Simulation summary

compound; theory; longest carbon-carbon bond length in the adsorbate [Å]; titanium–chlorine bond length in the adsorbate [Å]
TiCpCl adsorbed on Si/Ti-terminated C54-TiSi2(131) (axes a < b < c); rev-vdW-DF2; 1.44; 2.46